When the Ti-Mo-Co-Al compound Ti₂MoCo₆Al₃ (P4/mmm) is calculated with DFT (PBEsol) (remark: doubtful), the net spin moment is 0.13 Bohr magnetons per atom.

When vanadium(II) selenide (P6₃/mmc) (-1.2% (101̄0) biaxial strain) is calculated with HISS (remark: not the ground state), the net spin moment is 1.50 Bohr magnetons per atom.

When Co2CuAl (P4/mmm) (on the lattice of Ru2CuAl) is calculated with DFT (PBEsol), the net spin moment is 0.37 Bohr magnetons per atom.

We ran r2SCAN+rVV10 on manganese tetraboride (Immm) (spiral magnetic structure, 120° turn angle) and found that its net spin moment is 0.00 Bohr magnetons per atom.